First-principles data

formula & space group & case & theory & density of states within about 0.2 eV of the Fermi level [states/eV per atom] \\
\hline
Ca$_{2}$Cu$_{2}$Ga & Immm & (1 0 0) slab, 4.2 Å thick film & HSE06 & 0.426 \\
LaIrSb & P-62m & (10-10) surface, 12.9 Å film & HSE06 & 0.393 \\